First-principles data

crystal  case  theory  remark  Ir–O bond length [Å]  smallest bond length d(Ir–Ir) [Å]  longest Ir–Ir bond [Å]  surface–adsorbate Ir–C bond length [Å]
(2×2) phase of fcc-site O on Ir(111) at 1/4 ML coverage  surface Ir atom (bonded to O and 9 Ir, and to C of the adsorbate; 1.1 Å below the adsorbate-free surface's top heavy atom; one of 2 alike) beside intact adsorbed CH2, at a coverage of 0.98/nm²  r2SCAN+rVV10  partly dissociated, with a bond stretched by over 18%; at best metastable, as a reacted form is lower  2.06  2.64  2.87  2.01